compound  case  method  remark  log10 relative uptake rate (H-terminated Si vs. SiO<sub>2</sub>, 150 °C, lower limit)  log10 relative uptake rate (H-terminated Si vs. SiO<sub>2</sub>, 250 °C, lower limit)  log10 relative uptake rate (H-terminated Si vs. SiO<sub>2</sub>, 350 °C, lower limit)  upper bound on log₁₀[r<sub>uptake</sub>(H-terminated Si)/r<sub>uptake</sub>(SiO<sub>2</sub>)] at T = 150 °C  upper bound on log₁₀[r<sub>uptake</sub>(H-terminated Si)/r<sub>uptake</sub>(SiO<sub>2</sub>)] at T = 250 °C  upper bound on log₁₀[r<sub>uptake</sub>(H-terminated Si)/r<sub>uptake</sub>(SiO<sub>2</sub>)] at T = 350 °C
Si(100)-(2×1), with one H on each dimer atom versus amorphous SiO2 with 4.1 OH per nm²  initial uptake of trichloro(cyclopentadienyl)hafnium with no inhibitor, precursor at 10 Pa  transition-state theory on optB88-vdW//r2SCAN+rVV10 (no better than guessing on published processes)  r2SCAN+rVV10 missed its lab check on sticking probabilities; first steps on ideal surfaces, not a film's selectivity; one patch of a glass that a learned potential made; the limits are for a further step that takes 1 s or no time; the slab has a lower form; this approach missed its lab check on selectivity; uptake on H-terminated Si may be too low; uptake on SiO2 may be too low  -22.6  -18.5  -15.4  -13.0  -10.8  -8.9